{"compound": "Ba2GaSe", "space_group": "Cmcm, no. 63", "system": "shear strain of +3% between the [100] and [001] directions", "method": "r2SCAN", "mean distance to the nearest neighbour [Å]": 3.124, "shortest distance from Ba to its first shell of neighbours [Å]": 3.250, "longest distance from Ba to its first shell of neighbours [Å]": 3.555}
{"compound": "AgBrMg2O6", "space_group": "R3, no. 146", "method": "r2SCAN", "remark": "doubtful: the cell's symmetry or starting geometry may have kept it from a lower structure", "mean distance to the nearest neighbour [Å]": 2.002, "mean distance from the Br site to its 6 nearest neighbours [Å]": 2.013}
{"compound": "γ-TeO2", "space_group": "P212121", "system": "+2.25% shear strain between [010] and [100]", "method": "HSE06", "mean distance to the nearest neighbour [Å]": 1.863, "shortest distance from Te to its first shell of neighbours [Å]": 1.849, "longest distance from Te to its first shell of neighbours [Å]": 2.150}
{"compound": "La4Mg3Sn", "space_group": "R-3m, no. 166", "system": "fixed Mg3Y4Sn cell", "method": "r2SCAN", "mean distance to the nearest neighbour [Å]": 3.218, "mean distance from the La site to its first shell of neighbours [Å]": 3.410}
{"compound": "Ge3Si3C2", "space_group": "Pm", "system": "+1.5% biaxial strain in the (001) plane, other dimensions held", "method": "r2SCAN", "mean distance to the nearest neighbour [Å]": 2.006, "shortest distance from C to its first shell of neighbours [Å]": 1.580, "longest distance from C to its first shell of neighbours [Å]": 1.580}
{"compound": "ZnN6", "space_group": "C2", "system": "-3% biaxial strain in the (001) plane, other dimensions held", "method": "HSE06", "mean distance to the nearest neighbour [Å]": 1.279, "shortest distance from N to its first shell of neighbours [Å]": 1.133, "longest distance from N to its first shell of neighbours [Å]": 1.216}
{"compound": "Cs2PdH6", "space_group": "Fm-3m", "system": "on the lattice of Rb2PdH6", "method": "HSE06", "mean distance to the nearest neighbour [Å]": 1.943, "mean distance from the Cs site to its 12 nearest neighbours [Å]": 3.079}
{"compound": "Cr2Ta3", "space_group": "I4/mmm, no. 139", "system": "fixed V3Cr2 cell", "method": "r2SCAN", "mean distance to the nearest neighbour [Å]": 2.482, "mean distance from the Ta site to its first shell of neighbours [Å]": 2.670}
{"compound": "IrO6RbSb", "space_group": "P312, no. 149", "system": "shear strain of +1.8% between the [11-20] and [0001] directions", "method": "r2SCAN", "mean distance to the nearest neighbour [Å]": 2.055, "shortest distance from Sb to its first shell of neighbours [Å]": 2.005, "longest distance from Sb to its first shell of neighbours [Å]": 2.006}
{"compound": "InPS6Sn", "space_group": "R3, no. 146", "system": "fixed BiSnPS6 cell", "method": "r2SCAN", "mean distance to the nearest neighbour [Å]": 2.349, "mean distance from the In site to its 6 nearest neighbours [Å]": 2.714}
{"compound": "FePdB2", "space_group": "Imma", "system": "on the lattice of FeNiB2", "method": "PBEsol", "mean distance to the nearest neighbour [Å]": 1.913, "mean distance from the Pd site to its 7 nearest neighbours [Å]": 2.161}
{"compound": "Fe3Al", "space_group": "Fm-3m", "system": "+1.5% uniaxial strain along [110], other dimensions held", "method": "PBEsol", "mean distance to the nearest neighbour [Å]": 2.451, "shortest distance from Al to its first shell of neighbours [Å]": 2.453, "longest distance from Al to its first shell of neighbours [Å]": 2.475}
{"compound": "LaVO3", "space_group": "Imma", "system": "on the lattice of LaCrO3", "method": "r2SCAN", "mean distance to the nearest neighbour [Å]": 2.054, "mean distance from the V site to its 6 nearest neighbours [Å]": 1.973}
{"compound": "S", "space_group": "P3221, no. 154", "system": "(11-20) biaxial strain, ε∥ = +4.5%, ε⊥ = 0", "method": "HSE06+D3", "mean distance to the nearest neighbour [Å]": 2.063, "shortest distance from S to its first shell of neighbours [Å]": 2.061, "longest distance from S to its first shell of neighbours [Å]": 2.065}
{"compound": "Al2GaO6Sc", "space_group": "P-3m1, no. 164", "system": "fixed ScInAl2O6 cell", "method": "PBEsol", "mean distance to the nearest neighbour [Å]": 1.942, "mean distance from the Ga site to its 6 nearest neighbours [Å]": 2.106}
{"compound": "Mo5CoPd3Pt", "space_group": "Pmm2", "system": "on the lattice of Cu5CoPd3Pt", "method": "r2SCAN", "mean distance to the nearest neighbour [Å]": 2.568, "mean distance from the Mo site to its 12 nearest neighbours [Å]": 2.645}
{"compound": "Co2GaMn4Si", "space_group": "P-4m2, no. 115", "system": "(001) biaxial strain, ε∥ = +2.4%, ε⊥ = 0", "method": "PBEsol", "remark": "doubtful", "mean distance to the nearest neighbour [Å]": 2.451, "shortest distance from Ga to its first shell of neighbours [Å]": 2.488, "longest distance from Ga to its first shell of neighbours [Å]": 2.492}
{"compound": "Ir7Nb5", "space_group": "Pmm2, no. 25", "system": "+2.4% [010] uniaxial strain, lateral dimensions fixed", "method": "r2SCAN", "mean distance to the nearest neighbour [Å]": 2.756, "shortest distance from Ir to its first shell of neighbours [Å]": 2.734, "longest distance from Ir to its first shell of neighbours [Å]": 2.998}
{"compound": "S3Se3Sn2Ti", "space_group": "R3, no. 146", "system": "+2% [11-20] uniaxial strain, lateral dimensions fixed", "method": "HSE06+D3", "mean distance to the nearest neighbour [Å]": 2.520, "shortest distance from Se to its first shell of neighbours [Å]": 2.639, "longest distance from Se to its first shell of neighbours [Å]": 2.693}
{"compound": "Cd2SSeSnTe", "space_group": "Cmcm, no. 63", "system": "fixed Pb2SnSTeSe cell", "method": "r2SCAN", "mean distance to the nearest neighbour [Å]": 2.822, "mean distance from the Cd site to its 6 nearest neighbours [Å]": 3.116}
{"compound": "ramsdellite O2Ti", "system": "+2.4% [001] uniaxial strain, lateral dimensions fixed", "method": "HSE06", "mean distance to the nearest neighbour [Å]": 1.891, "shortest distance from Ti to its first shell of neighbours [Å]": 1.889, "longest distance from Ti to its first shell of neighbours [Å]": 2.074}
{"compound": "C6H4Se4", "space_group": "P21/c, no. 14", "system": "fixed C6H4S4 cell", "method": "HSE06+D3", "mean distance to the nearest neighbour [Å]": 1.344, "mean distance from the Se site to its 2 nearest neighbours [Å]": 1.881}
{"compound": "Ga2SbB2As5", "space_group": "Cm", "system": "on the lattice of Ga2AlB2As5", "method": "r2SCAN", "mean distance to the nearest neighbour [Å]": 2.223, "mean distance from the Sb site to its 4 nearest neighbours [Å]": 2.716}
{"compound": "AlCu2Rh2Ti3", "space_group": "Pmm2, no. 25", "system": "fixed Ti3Co2Cu2Al cell", "method": "PBEsol", "mean distance to the nearest neighbour [Å]": 2.463, "mean distance from the Rh site to its 14 nearest neighbours [Å]": 2.738}